First-principles data

With ωB97M-V//ωB97X-D3(BJ), we obtain for the gas-phase ion-pair formation e⁻ + SeCl(OiPr) → SeCl⁻ + OiPr⁺ (rearranged) + e⁻ (remark: not checked against measurements) a thermochemical threshold at 0 K of 5.53 eV.
Calculations on the gas-phase DI process e⁻ + SeCl(NCO) → 2e⁻ + SeCl⁺ + NCO with r²SCAN-D4//ωB97X-D3(BJ) (remark: not checked against measurements) yield a thermochemical threshold at 0 K of 11.64 eV.